formula, space group, functional, remark, ΔE_mix vs. R3m In3GaTeSe3 and R3m Al3GaTeSe3 [meV/atom]
monoclinic Ga2InAl5Te2Se6, Pm, SCAN+rVV10, doubtful: it includes the strain energy of another functional's geometry, -3.350